With HSE06, we obtain for NiYSi2 (space group Amm2) a computed band gap of 0.00 eV.